Calculated properties

| Formula | Method | Remark | log10(k_des/s⁻¹) at 200 °C | log10(k_des/s⁻¹) at 300 °C | log10(k_des/s⁻¹) at 400 °C |
|---|---|---|---|---|---|
| CO2 adsorbed on the (010) surface of ScSi with mixed Sc/Si termination (lattice parameters c < a < b) | detailed balance with unit sticking on RPBE//rev-vdW-DF2 | the same calculation in rev-vdW-DF2 missed its lab check on binding energies; the program warned about an electronic state | 1.8 | 4.4 | 6.1 |